Formula	Space group	Theory	Result
tantalum nitride Ta4N5	#87	r²SCAN	reflectance (λ = 450 nm) 57 %; reflectance (λ = 550 nm) 66 %; reflectance (λ = 633 nm) 68 %; reflectance (λ = 650 nm) 68 %
Sr2ScWO6	P-1	r2SCAN+U shifted to the HSE06 gap	refractive index n at 39° from [100] (λ = 589 nm) 2.23; n(589 nm) at 40° from c 2.35; n (λ = 589 nm, E at 37° to b) 2.37
Hf-Pd-Au-Al compound Hf3Pd2AuAl3	#189	r²SCAN	reflectance (λ = 450 nm) 59 %; reflectance (λ = 550 nm) 53 %; reflectance (λ = 633 nm) 55 %; reflectance (λ = 650 nm) 55 %
Ag3NpBr8	R-3m	r2SCAN+rVV10	magnetic moment per atom 0.17 μB per atom
zinc gallium chromium oxide ZnGaCrO4	#74	r2SCAN+U	average QTAIM atomic volume of Zn 10.7 Å³; average QTAIM atomic volume of Ga 6.9 Å³; average QTAIM atomic volume of Cr 7.6 Å³; average QTAIM atomic volume of O 11.8 Å³
Ba-Pd-Al compound BaPd2Al	#194	r²SCAN	CIE L* 74; colour parameter a* 4; CIELAB yellow-blue coordinate b* 4; chroma in the CIE L*a*b* colour space 5
manganese platinum plutonium oxide MnPtPuO6	#15	r2SCAN+U	heat of formation -1.86 eV/atom
lanthanum platinum germanide LaPt3Ge	#63	r²SCAN	average QTAIM atomic volume of La 20.1 Å³; average QTAIM atomic volume of Pt 21.1 Å³; average QTAIM atomic volume of Ge 13.5 Å³
C11H23FeN2SSi2	#2	r2SCAN+rVV10	number of electrons in occupied 2p states per N atom 4.1; occupied N 2p band centre relative to the VBM -3.85 eV; number of electrons in occupied 1s states per H atom 0.7; occupied H 1s band centre relative to the VBM -5.09 eV; number of electrons in occupied 3d states per Fe atom 6.2; occupied Fe 3d band centre relative to the VBM -3.10 eV
BaSeF6	#166	HSE	computed Eg^dir 5.31 eV; bandgap calculated with spin–orbit coupling (SOC) 5.18 eV
manganese indium aluminum selenide MnInAlSe4	#82	HSE	computed Eg^dir 2.58 eV
calcium copper silicide Ca3CuSi3	#12	r²SCAN	elastic modulus c11 108 GPa; elastic modulus c12 34.8 GPa; elastic modulus c13 18.0 GPa; elastic modulus c22 127 GPa; elastic modulus c23 32.3 GPa; elastic modulus c33 121 GPa
Sc3Rh4Ga	R-3m	r²SCAN	V/N 15.7 Å³/atom
lithium copper gallium sulfide LiCuGa2S4	#82	r²SCAN	number of electrons in occupied 3d states per Cu atom 9.8; occupied Cu 3d band centre relative to the VBM -1.17 eV; number of electrons in occupied 4s states per Ga atom 1.0; occupied Ga 4s band centre relative to the VBM -8.17 eV; number of electrons in occupied 4p states per Ga atom 1.7; number of electrons in occupied 3p states per S atom 4.8
Cu2O(AsO4)	Pnnm	r²SCAN	magnetic moment per atom 0.00 μB per atom
Cu-Zn compound CuZn7	#225	r²SCAN	real part of the dielectric constant at a wavelength of 633 nm -37; imaginary relative permittivity (2nk) at 633 nm 15
Ba2LaReO6	Fm-3m	r²SCAN	closest Re–O contact distance 1.96 Å; closest La–O contact distance 2.35 Å; closest Ba–O contact distance 3.05 Å
Mn2GeO4	Pbam	r2SCAN+U	absolute value of eQV_zz/h at the germanium nucleus 31.7 MHz; position of the highest-frequency peak in the germanium NQR spectrum 5.11 MHz
potassium bismuth cadmium chloride KBiCdCl6	#163	HSE	computed Eg^dir 5.10 eV; bandgap calculated with spin–orbit coupling (SOC) 3.96 eV; computed min. direct gap (incl. SOC) 3.99 eV
Sr2Pd3GaAl4	P-4m2	r²SCAN	ħω_p 4.65 eV; RMS Fermi velocity 5.43 ×10⁵ m/s; ρ·λ 13.4 ×10⁻¹⁶ Ω m²; ħω_p,min 3.23 eV; maximum Drude plasma frequency 5.22 eV; ρλ along the most favorable axis 10.6 ×10⁻¹⁶ Ω m²
Mn-Pd-Au compound MnPd2Au2	#12	r²SCAN	heat of formation -0.31 eV/atom
barium lanthanum niobium nitride BaLa2NbN4	#63	r²SCAN	volume-normalised absorption cross-section of a small spherical particle in water over 400–700 nm 4.4 μm²/μm³; volume-normalised absorption cross-section of a small spherical particle in water over 700–1350 nm 17 μm²/μm³
Hf6C3ON2	C2/m	r²SCAN	volume-normalised absorption cross-section of a small spherical particle in water over 400–700 nm 37 μm²/μm³; volume-normalised absorption cross-section of a small spherical particle in water over 700–1350 nm 4.5 μm²/μm³
potassium iron scandium sulfide KFeScS3	#11	r²SCAN	effective mass of electrons in the [101] direction 8.2 m₀; conduction-band effective mass along b 29 m₀